Calculated properties

crystal & space group & experimental value & theory & result \\
\hline
tetragonal Ti4N5 & I4/m & - & r²SCAN+rVV10 & density ρ 4.77 g/cc; energy above the convex hull of competing phases 45 meV per atom; cohesive energy per atom 6.64 eV/atom; DOS at E_F 0.22 per eV per atom \\
monoclinic Zr4Co2In4Sn & P2/m & - & r2SCAN & density ρ 7.88 g/cc; energy above the convex hull of competing phases 22 meV per atom; cohesive energy per atom 4.49 eV/atom; DOS at E_F 0.30 per eV per atom \\
tetragonal Y4Si2O7S3 & I41/amd & Y4Si2O7S3 (phase not stated): density = 4.451 g/cm³ (100 K, X-ray density) & r2SCAN & density ρ 4.43 g/cc; energy above the convex hull of competing phases -3 meV per atom; cohesive energy per atom 6.58 eV/atom \\
trigonal Y6C3Te2 & P-3m1 & - & rev-vdW-DF2 & density ρ 5.59 g/cc \\
FeBi2 & I4/mcm & - & r2SCAN & density ρ 10.98 g/cc; energy above the convex hull of competing phases 360 meV per atom; cohesive energy per atom 2.72 eV/atom; DOS at E_F 0.51 per eV per atom \\
Pb2Cu(PO4)2 & P-1 & - & r²SCAN+U & density ρ 5.76 g/cc; energy above the convex hull of competing phases 4 meV per atom \\
tetragonal hafnium dioxide & P42/nmc & HfO2 (monoclinic, P21/c): cohesive energy = 7.6959 eV per atom (0 K); HfO2 (tetragonal, P42/nmc): density = 10.01 g/cm³ (theoretical density) & r2SCAN & density ρ 10.50 g/cc; energy above the convex hull of competing phases 48 meV per atom; cohesive energy per atom 7.77 eV/atom \\
trigonal terbium oxide selenide & P-3m1 & - & r²SCAN+rVV10 & density ρ 8.22 g/cc; energy above the convex hull of competing phases -113 meV per atom \\
cubic HfOSe & P213 & - & r2SCAN & density ρ 9.28 g/cc; energy above the convex hull of competing phases 65 meV per atom; cohesive energy per atom 6.52 eV/atom \\
B2 YMg & - & - & r2SCAN & density ρ 3.39 g/cc; energy above the convex hull of competing phases -25 meV per atom; cohesive energy per atom 3.04 eV/atom; DOS at E_F 1.18 per eV per atom \\
monoclinic Al3BN4 & Cm & - & r2SCAN & density ρ 3.30 g/cc; energy above the convex hull of competing phases 259 meV per atom; cohesive energy per atom 5.82 eV/atom \\
monoclinic Ag2HgSnTe2S2 & C2 & - & r²SCAN+rVV10 & density ρ 6.25 g/cc; energy above the convex hull of competing phases 69 meV per atom; cohesive energy per atom 2.91 eV/atom \\